{"compound": "In2AsP", "space_group": "I-42d", "system": "at 600 kelvin", "method": "r2SCAN+rVV10", "lattice thermal conductivity (k_L) [W/(m K)]": 13, "isotope-pure lattice thermal conductivity (LTC) [W/(m K)]": 13, "κ_lat (grain size 100 nm) [W/(m K)]": 4.3, "thermal diffusivity α (lattice only) [mm²/s]": 8.5, "constant-volume heat capacity [MJ/(m³ K)]": 1.52, "anharmonic phonon linewidth as a percentage of phonon frequency (weighted by heat capacity)": 1.9}
{"compound": "La2CoGeO6", "space_group": "P2_1/c", "system": "at 300 kelvin", "method": "r2SCAN+U", "lattice thermal conductivity along the a axis [W/(m K)]": 4.8, "κ_lat (b axis) [W/(m K)]": 3.9, "κ_lat (c axis) [W/(m K)]": 4.3}
{"compound": "KMgBO3", "space_group": "P2_13", "system": "at 600 kelvin", "method": "r2SCAN", "lattice thermal conductivity (k_L) [W/(m K)]": 1.4, "isotope-pure lattice thermal conductivity (LTC) [W/(m K)]": 1.5, "κ_lat (grain size 100 nm) [W/(m K)]": 1.3, "thermal diffusivity α (lattice only) [mm²/s]": 0.53, "constant-volume heat capacity [MJ/(m³ K)]": 2.73, "anharmonic phonon linewidth as a percentage of phonon frequency (weighted by heat capacity)": 7.1}
{"compound": "Cu(OH)F", "space_group": "P2_1/c", "system": "at 300 kelvin", "method": "r2SCAN+rVV10", "lattice thermal conductivity along the a axis [W/(m K)]": 6.3, "κ_lat (b axis) [W/(m K)]": 7.6, "κ_lat (c axis) [W/(m K)]": 8.8}
{"compound": "zircon-type YbAsO4", "system": "at 300 kelvin", "method": "r2SCAN", "lattice thermal conductivity (k_L) [W/(m K)]": 9.1, "isotope-pure lattice thermal conductivity (LTC) [W/(m K)]": 9.1, "κ_lat (grain size 100 nm) [W/(m K)]": 5.9, "thermal diffusivity α (lattice only) [mm²/s]": 3.8, "constant-volume heat capacity [MJ/(m³ K)]": 2.42, "anharmonic phonon linewidth as a percentage of phonon frequency (weighted by heat capacity)": 1.6}
{"compound": "Ca2Si9B36C", "space_group": "Cm", "system": "at 300 K", "method": "r2SCAN", "remark": "metallic, and in good metals electrons carry most of the heat; the lattice part leaves out scattering by electrons, so may be too high", "lattice thermal conductivity (k_L) [W/(m K)]": 32, "isotope-pure lattice thermal conductivity (LTC) [W/(m K)]": 33, "κ_lat (grain size 100 nm) [W/(m K)]": 9.2, "thermal diffusivity α (lattice only) [mm²/s]": 15, "constant-volume heat capacity [MJ/(m³ K)]": 2.18, "anharmonic phonon linewidth as a percentage of phonon frequency (weighted by heat capacity)": 0.34}
{"compound": "YSc2N3", "space_group": "P-3m1", "system": "at 600 kelvin", "method": "r2SCAN", "lattice thermal conductivity (k_L) [W/(m K)]": 7.5, "isotope-pure lattice thermal conductivity (LTC) [W/(m K)]": 7.5, "κ_lat (grain size 100 nm) [W/(m K)]": 5.8, "thermal diffusivity α (lattice only) [mm²/s]": 2.4, "constant-volume heat capacity [MJ/(m³ K)]": 3.12, "anharmonic phonon linewidth as a percentage of phonon frequency (weighted by heat capacity)": 3.9}
{"compound": "Mn3CrS6", "space_group": "R-3", "system": "at 300 kelvin", "method": "r2SCAN", "remark": "metallic, and in good metals electrons carry most of the heat; the lattice part leaves out scattering by electrons, so may be too high", "lattice thermal conductivity (k_L) [W/(m K)]": 2.4, "isotope-pure lattice thermal conductivity (LTC) [W/(m K)]": 2.4, "κ_lat (grain size 100 nm) [W/(m K)]": 1.9, "thermal diffusivity α (lattice only) [mm²/s]": 1.2, "constant-volume heat capacity [MJ/(m³ K)]": 2.07, "anharmonic phonon linewidth as a percentage of phonon frequency (weighted by heat capacity)": 3.2}